Computed values

We ran r2SCAN+rVV10 on amorphous Si55C21H13N11 at 2.528 g/cm³ (remark: a learned potential made the glass) and found that its Young's modulus (Y) is 167 GPa, its average bond length is 2.010 Å, its energy of formation ΔEf is -0.0224 eV atom⁻¹ and its pressure is -0.85 GPa. We ran r²SCAN on amorphous Si0.48Al0.29P0.23O1.97 (remark: a learned potential made the glass) and found that its εs is 4.19. We ran r²SCAN on amorphous Si0.73Al0.27OxNy (N/(N+O) = 0.21) (remark: a learned potential made the glass) and found that its εs is 5.83. We ran r2SCAN+rVV10 on amorphous Si0.77Y0.23OxNy (N/(N+O) = 0.59) (remark: a learned potential made the glass) and found that its gravimetric density is 3.484 g/cm³, its Young's modulus (Y) is 147 GPa, its mean cationic coordination number ⟨CN⟩ is 4.56, its average bond length is 1.931 Å and its energy of formation ΔEf is -2.01 eV atom⁻¹. When amorphous Zr0.43Al0.37Hf0.2O1.815 is calculated with r²SCAN (remark: a learned potential made the glass), the εs is 16.7. When amorphous Ta0.41Hf0.27Zr0.27Al0.05O2.18 is calculated with r2SCAN with HSE06's shift (remark: a learned potential made the glass), the calculated Eg (Tauc) is 4.84 eV and the refractive index (633 nm) is 2.134. When amorphous Zn36In35Ga23Zr6 oxide is calculated with r2SCAN+rVV10 (remark: a learned potential made the glass), the gravimetric density is 5.994 g/cm³, the Young's modulus (Y) is 103 GPa, the mean cationic coordination number ⟨CN⟩ is 4.89, the average bond length is 2.045 Å and the energy of formation ΔEf is -1.89 eV atom⁻¹. We ran r2SCAN+D3 on amorphous S0.6As0.4 (remark: a learned potential made the glass) and found that its per-atom formation energy is -0.0598 eV atom⁻¹.